First-principles data

compound & symmetry & method & remark & net moment [μB/atom] \\
\hline
sodalite-type LaB₃C₃ & - & r²SCAN & - & 0.0 \\
BaLa₄Dy₄Ru₆ & #123 & r²SCAN & 4f moments left out; the magnetic order is undecided & 0.0 \\
ZnCrO₄ & #63 & r²SCAN+rVV10 & - & 0.0 \\
V12O13 & P-1 & HSE06 & - & 0.0 \\
SrZrSb & I4/mmm & r²SCAN+rVV10 & the magnetic order is undecided & 0.1 \\
ThV₂O₇ & #59 & r²SCAN+U & - & 0.0 \\
TaWAl3Si & C2221 & r²SCAN & - & 0.0 \\
CoPd2 & P-3m1 & r²SCAN & - & 0.9 \\
TlIn₂Ga₂O₆(AsO₄) & #148 & r²SCAN & - & 0.0 \\
Ti₂WAl & #225 & r²SCAN & - & 0.0 \\
LaCoSi & #198 & r²SCAN & - & 0.0 \\
CuReO₄ & #82 & r²SCAN & - & 0.0 \\
Ni₂Pd₄Pt₃ & #107 & r²SCAN & - & 0.5 \\
TlIn₃O₃(OH)₅F & #31 & HSE06+D3 & - & 0.0 \\
CoRuAl2 & Fm-3m & r²SCAN & - & 0.0 \\
La2Zr3N4 & R-3m & r²SCAN & the magnetic order is undecided & 0.0 \\
CsTlZnB₂O₅ & #14 & r²SCAN & - & 0.0 \\
cubic NaTaO₃ & #221 & r²SCAN & - & 0.0 \\
Rh₃AgSn₂ & #164 & r²SCAN & - & 0.0 \\
Ti2GeSi & P21/m & r²SCAN & - & 0.0 \\
TiNb₂S₆ & #164 & LDA & - & 0.0 \\
ScPd₂Al & #139 & r²SCAN & - & 0.0 \\
Mn₂CoAs₃ & #166 & r²SCAN & - & 1.4 \\
TaNb₅O₈(PO₄)₄F₂ & #14 & r²SCAN+rVV10 & - & 0.0 \\
BaSc₄Te₆ & #10 & r²SCAN & - & 0.0 \\
YNp2 & Cmmm & r²SCAN & - & 0.0 \\
V3WC4 & Pm-3m & r²SCAN & the magnetic order is undecided & 0.0 \\
CsGdIr4Si4 & P4/mmm & r²SCAN & - & 0.0 \\
BaCd₂Te₃ & #31 & r²SCAN+rVV10 & - & 0.0 \\
Re3C2 & R-3m & r²SCAN & - & 0.0 \\
Fe₂Ni₂S & #87 & r²SCAN & - & 1.5 \\
W₃Ga & #51 & r²SCAN & - & 0.0 \\